| Formula | Symmetry | Case | Method | Result | lab value |
|---|---|---|---|---|---|
| CoMnB2 | Pmc2_1, No. 26 | - | GGA-PBEsol | crystallographic density Dx 7.199 g cm⁻³; avg. NN distance rNN 1.955 Å; lattice parameter a 2.998 Å; unit-cell parameter b 3.952 Å; c-axis lattice parameter 5.276 Å; mean distance between the manganese site and the 7 closest atoms 2.129 Å | - |
| Al5W2Nb | P4/mmm, No. 123 | - | r2SCAN meta-GGA | crystallographic density Dx 8.011 g cm⁻³; avg. NN distance rNN 2.760 Å; lattice parameter a 3.903 Å; c-axis lattice parameter 8.103 Å; mean distance between the niobium site and the 12 closest atoms 2.811 Å | - |
| BePb5S4Te2 | P3m1 | - | r2SCAN meta-GGA | crystallographic density Dx 5.857 g cm⁻³; avg. NN distance rNN 2.676 Å; lattice parameter a 4.145 Å; c-axis lattice parameter 27.22 Å; mean distance between the lead site and the 4 closest atoms 2.955 Å | - |
| CrPd9Au2 | I4/mmm | I4/mmm order with 56% unlike pairs | r2SCAN meta-GGA | crystallographic density Dx 12.66 g cm⁻³; avg. NN distance rNN 2.760 Å; lattice parameter a 5.574 Å; c-axis lattice parameter 23.71 Å | - |
| Cd6SSe4Te | P3m1, No. 156 | - | r2SCAN meta-GGA | crystallographic density Dx 6.787 g cm⁻³; avg. NN distance rNN 2.836 Å; lattice parameter a 4.038 Å; c-axis lattice parameter 19.93 Å; average distance from the Cd site to the atoms in its nearest-neighbour shell 2.851 Å | - |
| ScMnGa | P4/nmm | - | GGA-PBEsol | crystallographic density Dx 5.689 g cm⁻³; avg. NN distance rNN 2.593 Å; lattice parameter a 3.813 Å; c-axis lattice parameter 6.810 Å; mean distance between the gallium site and the 9 closest atoms 2.670 Å | - |
| NiAu2InBi | P3m1 | - | r2SCAN meta-GGA | crystallographic density Dx 11.38 g cm⁻³; avg. NN distance rNN 2.612 Å; lattice parameter a 4.456 Å; c-axis lattice parameter 13.18 Å; average distance from the Ni site to the atoms in its nearest-neighbour shell 2.746 Å | - |
| Fe5Mn4Si3 | Imm2, No. 44 | - | r2SCAN meta-GGA | crystallographic density Dx 6.749 g cm⁻³; avg. NN distance rNN 2.474 Å; lattice parameter a 4.071 Å; unit-cell parameter b 12.21 Å; c-axis lattice parameter 5.772 Å; mean distance between the manganese site and the 8 closest atoms 2.503 Å | - |
| molybdenum digermanide | P6_222, No. 180 | - | r2SCAN meta-GGA | crystallographic density Dx 8.875 g cm⁻³; avg. NN distance rNN 2.647 Å; lattice parameter a 4.808 Å; c-axis lattice parameter 6.764 Å; mean distance between the molybdenum site and the 10 closest atoms 2.725 Å | MoGe2 (β, MoSi2 type, I4/mmm): density = 8.91 g/cm³ (calculated from X-ray cell) |
| BiLaMg2O6 | R3, No. 146 | - | r2SCAN meta-GGA | crystallographic density Dx 6.508 g cm⁻³; avg. NN distance rNN 2.082 Å; lattice parameter a 5.494 Å; c-axis lattice parameter 14.42 Å; mean distance between the lanthanum site and the 6 closest atoms 2.476 Å | - |
| GaSc2B2P4N | Imm2 | - | r2SCAN meta-GGA | crystallographic density Dx 3.264 g cm⁻³; avg. NN distance rNN 2.081 Å; lattice parameter a 3.282 Å; unit-cell parameter b 24.28 Å; c-axis lattice parameter 4.075 Å; mean distance between the scandium site and the 4 closest atoms 2.618 Å | - |
| Al2Mo6C | I4/mmm, No. 139 | - | GGA-PBEsol | crystallographic density Dx 8.223 g cm⁻³; avg. NN distance rNN 2.225 Å; lattice parameter a 6.049 Å; c-axis lattice parameter 7.082 Å; average distance from the Mo site to the atoms in its nearest-neighbour shell 2.072 Å | - |